Simulation summary

| Crystal | Symmetry | Theory | Remark | Result |
|---|---|---|---|---|
| Mg3SeO6 | R-3 | r²SCAN | - | calculated electronic band gap 3.34 eV |
| MnTi3N3 | P4/nmm | r²SCAN | the magnetic order is undecided | maximum atomic magnetic moment μ_max 2.63 μ_B; volume magnetization μ_0M 0.00 T; absolute spin polarisation at the Fermi level 0.00 % |
| La3Mn2N6 | No. 139 | r²SCAN | - | ΔH_f -1.12 eV per atom |
| AgIn6Ti16Se32 | No. 160 | r²SCAN | - | ΔH_f -1.11 eV per atom |